Computed values

Formula & Theory & Remark & Reaction energy (electronic) [eV] & Reaction free energy at 200 °C with each gas at 1 bar [eV] & Reaction free energy at 300 °C with each gas at 1 bar [eV] & Reaction free energy at 400 °C with each gas at 1 bar [eV] \\
\hline
overall ALD reaction MoO$_2$I$_2$(g) + 3 HCOOH(g) → Mo(s) + 3 CO$_2$(g) + 2 H$_2$O(g) + 2 HI(g) & rev-vdW-DF2 & this method missed its lab check, putting depositions too far uphill & 0.62 & -1.36 & -1.72 & -2.08 \\